Calculated properties

Ga2InNSb2 (P3m1, No. 156) by PET-OMat-S (machine-learned potential) (remark: without LO-TO splitting) => maximum zone-center phonon frequency (no LO-TO splitting) 498 cm-1
B2 MgAg by r²SCAN (remark: without LO-TO splitting) => maximum zone-center phonon frequency (no LO-TO splitting) 207 cm-1
MgLa3 (Pm-3m, No. 221) by MACE-MPA-0 (machine-learned potential) (remark: without LO-TO splitting) => maximum zone-center phonon frequency (no LO-TO splitting) 144 cm-1
Li2IrCd (F-43m, No. 216), on the lattice of Li2IrGa by PET-OMAD-S (machine-learned potential) (remark: without LO-TO splitting) => maximum zone-center phonon frequency (no LO-TO splitting) 447 cm-1